Calculated properties

According to r²SCAN, W on Ga's site near the interface of amorphous HfO2 on amorphous InGaZnO4 (2.8 Å into the amorphous InGaZnO4 from interface 1) (remark: one site in one model; one charge is only metastable; the glass itself may hold the carrier; the same calculation in HSE06 missed its lab check) has a (+3/+2) charge transition level above the VBM of amorphous InGaZnO4 of 1.93 eV, a (+3/+1) charge transition level above the VBM of amorphous InGaZnO4 of 1.86 eV and a (+2/+1) charge transition level above the VBM of amorphous InGaZnO4 of 1.80 eV. According to transition-state theory on r2SCAN+rVV10, the reaction N-H* + ZrCp(NMe2)3 → N-Zr(NMe2)3* + CpH (ZrCp(NMe2)3 = (cyclopentadienyl)tris(dimethylamido)zirconium) on amorphous Si3N4 surface with 4.3 NH2 nm⁻² and 4.3 NH nm⁻² (1.16 nm² periodic slab, gas held at 10 Pa) (remark: this method missed its lab check on sticking probabilities; its edge-sharing tetrahedra may be unusually reactive; one patch of a glass that a learned potential made; the slab has a lower form; with estimated vibrations) has a base-10 logarithm of the Arrhenius A factor for reaction from the adsorbed precursor state in s⁻¹ at 250 °C of 10.9 and a decadic logarithm of the rate coefficient in s⁻¹ for reaction out of the adsorbed state at 250 °C of -2.1. At the r2SCAN+rVV10 level, a single Al atom adsorbed on a suspended h-BN monolayer (remark: not checked against measurements) shows a defect formation energy in the neutral charge state, with the Al chemical potential set by fcc Al of 3.44 eV. At the r2SCAN on HSE06 geometries level, a vacancy of O next to a vacancy of Ti in rutile TiO2 (P42/mnm) (charge -1, spin 1/2, about C1 symmetry, nucleus: O with 2 Ti at 1.98 to 2.01 Å, with the most spin) (remark: this charge is never the stable one) shows an electric quadrupole interaction constant eQV_zz/h of O-17 of -13.2 MHz and a ∫(ρ↑ − ρ↓) dV over the atom's Voronoi cell of 0.814 electrons.